According to r2SCAN+rVV10, the band of the Si-O stretch of O bonded to Hf and Si (mixed with the symmetric Hf-O stretch of O bonded to Hf and Si; the highest in wavenumber of 3 such; one mode per cell) at the reacting site after the step O-H* + (O)2HfCl2* → (O)3HfCl* + HCl (earlier: HfCl4 binds at O-H and loses Cl as HCl, then the grafted group loses Cl as HCl to another O-H) on a-SiO2 (4.1 OH/nm²) (1.5 nm² surface cell) (remark: one small patch, and a learned potential made the glass; the product may have lower forms) has a mean length of the stretching bonds of 1.610 Å, a Cartesian force constant between the bond's two atoms (along the bond) of 26.1 eV/Å² and a share of the named motion in the band of 63 %.